- rhombohedral Bi2Se3 (R-3m), 2D slab, N = 2 layers: r²SCAN+D3(BJ) electron affinity 5.02 eV
- rhombohedral BiInAg2Li4 (R3m), (11-20) surface plane, 11.6 Å thin film: DFT-PBEsol theoretical bandgap energy 0.00 eV